[HSE06 on r²SCAN+rVV10 geometries] HfO2 in the polar orthorhombic Pca2_1 structure with V replacing 12.5% of the cations and 3.12% of the cation sites left empty for charge compensation, zero pressure, single Hf27V4O64 SQS realization, lowest switching path found with all atoms free to move independently, 32 f.u.: calculated energy gap (at the transition state) = 3.11 eV
[PBEsol on rescaled r²SCAN geometries] cubic cobalt monosilicide (CoSi) (P2_13, cubic), unsupported (100) film with a thickness of 1.1 nm, made, 20-atomic-layer slab, both sides Co/Si-terminated and cleaved 0.87 Å above the next Co/Si plane, top side covered by an ordered H overlayer (5.2 atoms nm⁻²), at 300 K, current parallel to the less conductive in-plane <100> axis (remark: not checked against measurements; functionals differ widely on its moments): Sharvin conductance per unit width = 3.63 G₀/nm, ballistic conductance per unit cross-sectional area = 0.257 ×10¹⁵ S/m², specific ballistic conductance (G/A) divided by its bulk value = 3.39, conductivity ratio σ/σ_bulk assuming equal, constant relaxation times = 2.34, G↑/(G↑ + G↓) in the ballistic limit (↑ = majority spin) = 40 %, ballistic conductance ratio G/G_clean (same crystallographic direction) = 0.761
[r²SCAN+rVV10] beryllium-doped wurtzite ZnO (25% of cation sites), (0001) film, in-plane biaxial strain +1%, a single quasi-random Zn36Be12O48 configuration (remark: not checked against measurements): clamped static relative permittivity perpendicular to the c axis = 8.83, low-frequency dielectric constant for E ∥ c, clamped cell = 9.84
[PBEsol] Ru (P63/mmc), adsorbed atomic C on the (0001) surface, unreconstructed, with the B step (close-packed, with a triangular microfacet), on the vicinal (01-19) surface with terraces 10.5 Å wide on average, between A and B steps in turn, one C per 8.1 Å of step, with C at the step, in an hcp hollow, bonded to 1 Ru of the step's edge and 2 Ru of the terrace (remark: not checked against measurements): relative energy ΔE with respect to the most favorable terrace site = 0.26 eV
[r²SCAN+rVV10] calcium- and titanium-codoped wurtzite AlN, with 4.17% and 4.17% of cation sites occupied, respectively, zero pressure, single Al44Ca2Ti2N48 SQS realization, lowest switching path found with all atoms free to move independently, 48 f.u. (remark: not checked against measurements): ferroelectric switching barrier = 80.8 meV per formula unit
[ωB97M-V//ωB97X-D3(BJ)] gaseous Zr(SiCl3)Cl3, name: trichloro(trichlorosilyl)zirconium: Cl 3p character of the vertically ionized orbital = 43 %, Zr 4d character of the vertically ionized orbital = 22 %, Si 3p character of the vertically ionized orbital = 16 %, Si 3s character of the vertically ionized orbital = 8 %, Zr 5s character of the vertically ionized orbital = 5 %, portion of the vertically ionised orbital falling outside the shells occupied in the free atoms = 6 %
[CCSD(T)//ωB97X-D3(BJ)] the gas-phase dissociative ionization e⁻ + Ru(CO)3 → Ru(CO)2 + CO⁺ + 2 e⁻ (remark: not checked against measurements): thermodynamic threshold energy at 0 K = 15.57 eV
[r²SCAN+rVV10] (O2)_Se defect in isolated 1L 1T-HfSe2 (remark: a shallow level, mostly set by the cell's size; depends on the cell's size; one charge is never the lowest in HSE06 (negative U); such values missed their lab check): (−1/−2) thermodynamic transition level above the valence band edge = 0.48 eV, (−1/−2) thermodynamic transition level below the conduction band edge = 0.47 eV, ε(-1/-2) − E_vac = -5.41 eV
[PBEsol on HSE06 geometries] hexagonal gallium(III) nitride, germanium on the nitrogen site (GeN), q = 0, S = 1/2, approximately C1 symmetry: total spin-up minus spin-down population of the Ga atoms = 0.24 electrons, total spin-up minus spin-down population of the Ge atoms = 0.35 electrons, total spin-up minus spin-down population of the N atoms = 0.41 electrons
[RPA+rSE@PBEsol//r²SCAN+rVV10] HF on dimer-reconstructed diamond(100) (2×1) with a single H on each dimer atom, non-dissociative adsorption, θ = 0.99 nm⁻² (remark: not checked against measurements): adsorption energy, defined as E(adsorbate/surface) − E(surface) − E(free adsorbate) = -0.11 eV
[r2SCAN] magnesium- and hafnium-codoped wurtzite GaN, with 12.5% and 12.5% of cation sites occupied, respectively, cell and ions relaxed to zero stress, one Ga36Mg6Hf6N48 SQS cell, single ferroelectric domain (remark: not checked against measurements): stiffness tensor element c11 = 303 GPa, stiffness tensor element c12 = 131 GPa, stiffness tensor element c13 = 108 GPa, stiffness tensor element c33 = 275 GPa, stiffness tensor element c44 = 84 GPa
[RPBE] Si dangling-bond trap with three C back-bonds near the nitridated SiO2/4H-SiC interface on the polar faces, 0.7 Å into the 4H-SiC from interface 1, the Si face, (0001), of 4H-SiC against nitrided SiO2, total charge 0, reaction: Si-H + H′2 → Si-H′ + HH′ (remark: one path at one site in one model; the same calculation in HSE06 missed its lab check): IS energy vs. isolated neutral passivated site + H2(g) = 0.66 eV, transition-state energy E_TS referenced to the isolated neutral passivated dangling bond and H2(g) = 2.97 eV, energy of the final state with respect to the neutral passivated site alone and a free H2 molecule = 0.66 eV
[HSE06] alpha-Al2O3 (R-3c), interstitial O next to interstitial O, charge +1, spin 1/2, about C1 symmetry, nucleus: O with 1 O at 1.39 Å and 2 Al at 1.79 to 1.84 Å, part of the defect, 3.36 Å from the atom with the most spin: isotropic hyperfine parameter a for ¹⁷O = -0.49 MHz, electron–nuclear dipolar coupling constant T for ¹⁷O (A∥ = A_iso + 2T) = -2.73 MHz, e²qQ/h for ¹⁷O = -19.0 MHz, EFG asymmetry parameter η = 0.38, integrated spin magnetization in the atom's Voronoi volume = 0.006 electrons, l = 1 component of the spin population in the atom's PAW sphere = 0.005 electrons
[HSE06] O vacancy in the vicinity of the a-InGaZnO4/a-SiO2 interface, d = 1.6 Å from interface 1 into a-SiO2, first shell 2 Si / 1 Zn (remark: one site in one model; a nearby site is lower; a lower state of another sort isn't counted; this method missed its lab check): effective correlation energy U_eff at charge state +1 = -3.69 eV
[harmonic transition-state theory on RPBE//rev-vdW-DF2] the reaction Si3H8* → SiH3SiH2SiH2* + H* on Ni-terminated δ-Ni2Si(100) (axes b < a < c) (remark: an adsorbate has partly split; the barrier may be too low, as DFT didn't follow the whole path; it probably has a faster way to split): log10 k_fwd (s⁻¹) at 200 °C = 13.0, log10 k_fwd (s⁻¹) at 300 °C = 13.0, log10 k_fwd (s⁻¹) at 400 °C = 13.0, log10 of the site-normalized backward rate constant in s⁻¹ at unit coverages, 300 °C = 7.5
[HSE06 on r²SCAN geometries] a-InGaZnO (In:Ga:Zn = 1:2:1), O atom (bonded to 1 In, 1 Ga and 2 Zn; 3.17 Å from the defect) at an O vacancy holding two H (charge 0; as two H on metals; the missing O was bonded to 1 In, 2 Ga and 1 Zn; nearest metals Zn at 1.9 Å, Ga at 2.0 Å, In at 2.2 Å, Ga at 3.0 Å and Ga at 3.2 Å) (remark: such values missed their lab check; a learned potential made the glass; includes a lasting rearrangement of the glass): ¹⁷O C_Q = 3.06 MHz